DFT results

Calculations on LiCuIn2F8 (C2/m) with DFT (PBEsol) yield an enthalpy of mixing ΔH_mix from the C2/m end members CuInF4 and LiInF4 of 9.445 meV/atom.